{"formula": "diamond cubic Si", "case": "In(Si)-B(Si) complex, charge -1, spin 1/2, about C3v symmetry, nucleus: Si with 3 Si at 2.32 to 2.35 Å and 1 In at 2.56 Å, 4.19 Å from the atom with the most spin, mean of 3 alike", "xc": "PBEsol on HSE06 geometries", "net spin on the atom (in its Voronoi cell) [electrons]": 0.019}